Calculated properties

Formula	Case	Theory	Remark	Calculated band gap [eV]
Ruddlesden-Popper Sr2TiO4 with 2 K for Sr and 2 Ta for Ti in 4 formula units	lowest arrangement found, stress-free, space group P4mm	LDA	not checked against measurements; its symmetry isn't settled	1.53